Formula, Space group, Case, Theory, Quadrupole coupling eQVzz/h of ⁶⁹Ga [MHz], Net spin on the atom (in its Voronoi cell) [electrons]
wurtzite GaN, P63mc, "V_{Ga}–V_{N} pair, charge -1, spin 1/2, about C1 symmetry, nucleus: Ga with 4 N at 1.92 to 1.96 Å, 1.92 Å from the atom with the most spin, the lower in isotropic coupling's size of 2 such", PBEsol on HSE06 geometries, 13.1, -0.003
beta-Ga2O3, C2/m, "Ni on Ga's site, charge 0, spin 1/2, on the Ga site with 6 O at a mean 2.00 Å, about C1 symmetry, nucleus: Ga with 4 O at 1.81 to 1.87 Å, 3.37 Å from the atom with the most spin", PBEsol on HSE06 geometries, -17.0, 0.005